First-principles data

PBEsol on HSE06 geometries run on zinc-blende GaP in F-43m, O on P's site next to Si on Ga's site, charge -1, spin 1/2, about C1 symmetry, nucleus: P with 4 Ga at 2.35 to 2.57 Å, 2.57 Å from the atom with the most spin (remark: this charge is never the stable one; the isotropic part lacks core polarization; in a test radical the isotropic part was over 25% off the all-electron value) finished: isotropic ³¹P hyperfine coupling a = 195 MHz, axial ³¹P hyperfine coupling b (A∥ = a + 2b) = 4.31 MHz